Task: estimate the dielectric-dependent PBE0 result for amorphous Mg0.7Zr0.3O1.3 on GaN (remark: a learned potential made the glass).
Answer: computed insulator gap 5.958 eV

Q: What does dielectric-dependent PBE0 give for amorphous B2O3 on Si (remark: a learned potential made the glass; this method failed its lab check)?
A: The computed insulator gap is 10.384 eV.

Q: What does dielectric-dependent PBE0 give for amorphous Al₂Hf₂O₇ in contact with GaAs (remark: a learned potential made the glass; this method failed its lab check)?
A: The computed insulator gap is 6.642 eV.

Task: estimate the dielectric-dependent PBE0 result for amorphous Al0.6Sc0.4O1.5 on GaSb (remark: a learned potential made the glass; this method failed its lab check).
Answer: computed insulator gap 6.515 eV

Task: estimate the dielectric-dependent PBE0 result for amorphous Al₀.₈Ga₀.₂O₁.₅ in contact with Si (remark: a learned potential made the glass; this method failed its lab check).
Answer: computed insulator gap 6.601 eV

Task: estimate the dielectric-dependent PBE0 result for amorphous Be2In2O5 on GaN (remark: a learned potential made the glass).
Answer: computed insulator gap 3.913 eV

Task: estimate the dielectric-dependent PBE0 result for amorphous TiO₂ in contact with Ga₂AsSb (remark: a learned potential made the glass; this method failed its lab check).
Answer: computed insulator gap 4.660 eV

Q: What does dielectric-dependent PBE0 give for amorphous Si₀.₅Ti₀.₅O₁.₇₁N₀.₁₉ in contact with 4H-SiC (remark: a learned potential made the glass)?
A: The computed insulator gap is 5.582 eV.

Q: What does dielectric-dependent PBE0 give for amorphous SrTiO₃ in contact with 4H-SiC (remark: a learned potential made the glass)?
A: The computed insulator gap is 5.747 eV.

Task: estimate the dielectric-dependent PBE0 result for amorphous Ta₀.₉La₀.₁O₂.₄ in contact with 4H-SiC (remark: a learned potential made the glass).
Answer: computed insulator gap 5.574 eV

Task: estimate the dielectric-dependent PBE0 result for amorphous Ga₀.₈Si₀.₂O₁.₆ in contact with GaN (remark: a learned potential made the glass).
Answer: computed insulator gap 5.642 eV

Q: What does dielectric-dependent PBE0 give for amorphous Ba₀.₆Al₀.₄O₁.₂ in contact with Si (remark: a learned potential made the glass; this method failed its lab check)?
A: The computed insulator gap is 5.357 eV.

Task: estimate the dielectric-dependent PBE0 result for amorphous Ta0.9Al0.1O2.4 on monolayer WSe2 (remark: a learned potential made the glass; this method failed its lab check).
Answer: computed insulator gap 5.748 eV

Task: estimate the dielectric-dependent PBE0 result for amorphous Zr₀.₈Si₀.₂O₁.₇₁N₀.₁₉ in contact with 4H-SiC (remark: a learned potential made the glass).
Answer: computed insulator gap 5.184 eV

Task: estimate the dielectric-dependent PBE0 result for amorphous Si0.5Y0.5O1.27N0.32 on GaN (remark: a learned potential made the glass).
Answer: computed insulator gap 5.742 eV

Q: What does dielectric-dependent PBE0 give for amorphous B0.7Si0.3O1.65 on 4H-SiC (remark: a learned potential made the glass)?
A: The computed insulator gap is 10.208 eV.

Q: What does dielectric-dependent PBE0 give for amorphous Zr₀.₈Hf₀.₂O₂ in contact with SiGe (remark: a learned potential made the glass; this method failed its lab check)?
A: The computed insulator gap is 5.524 eV.

Task: estimate the dielectric-dependent PBE0 result for amorphous BeHfO₃ in contact with 4H-SiC (remark: a learned potential made the glass).
Answer: computed insulator gap 6.545 eV

Q: What does dielectric-dependent PBE0 give for amorphous Hf₀.₈Zr₀.₂O₁.₂₂N₀.₅₂ in contact with GaN (remark: a learned potential made the glass)?
A: The computed insulator gap is 4.320 eV.

Task: estimate the dielectric-dependent PBE0 result for amorphous Sc₀.₆Zr₀.₄O₁.₇ in contact with 4H-SiC (remark: a learned potential made the glass).
Answer: computed insulator gap 5.636 eV

Task: estimate the dielectric-dependent PBE0 result for amorphous Si0.8Ti0.2O1.22N0.52 on 4H-SiC (remark: a learned potential made the glass).
Answer: computed insulator gap 5.438 eV

Q: What does dielectric-dependent PBE0 give for amorphous LuScO₃ in contact with 4H-SiC (remark: a learned potential made the glass)?
A: The computed insulator gap is 5.806 eV.

Q: What does dielectric-dependent PBE0 give for amorphous Zn₀.₈Y₀.₂O₁.₁ in contact with GaN (remark: a learned potential made the glass)?
A: The computed insulator gap is 3.638 eV.

Task: estimate the dielectric-dependent PBE0 result for amorphous Al0.9Y0.1O0.91N0.39 on 4H-SiC (remark: a learned potential made the glass).
Answer: computed insulator gap 5.250 eV

Task: estimate the dielectric-dependent PBE0 result for amorphous Nb0.9Mg0.1O2.01N0.22 on GaN (remark: a learned potential made the glass).
Answer: computed insulator gap 4.380 eV

Q: What does dielectric-dependent PBE0 give for amorphous Hf₀.₈Ti₀.₂O₂ in contact with MoS₂ monolayer (remark: a learned potential made the glass; this method failed its lab check)?
A: The computed insulator gap is 5.593 eV.

Task: estimate the dielectric-dependent PBE0 result for amorphous Ga₂Zr₂O₇ in contact with GaN (remark: a learned potential made the glass).
Answer: computed insulator gap 5.649 eV

Task: estimate the dielectric-dependent PBE0 result for amorphous Si0.5Y0.5O1.5N0.17 on 4H-SiC (remark: a learned potential made the glass).
Answer: computed insulator gap 6.506 eV

Task: estimate the dielectric-dependent PBE0 result for amorphous P₂Ti₂O₉ in contact with 4H-SiC (remark: a learned potential made the glass).
Answer: computed insulator gap 6.029 eV

Task: estimate the dielectric-dependent PBE0 result for amorphous Si₀.₈Zr₀.₂O₁.₄₅N₀.₃₆ in contact with GaN (remark: a learned potential made the glass).
Answer: computed insulator gap 6.776 eV

Task: estimate the dielectric-dependent PBE0 result for amorphous Sr0.8Nb0.2O1.3 on GaN (remark: a learned potential made the glass).
Answer: computed insulator gap 5.031 eV

Q: What does dielectric-dependent PBE0 give for amorphous Si0.7B0.3O1.35N0.34 on GaAs (remark: a learned potential made the glass; this method failed its lab check)?
A: The computed insulator gap is 7.843 eV.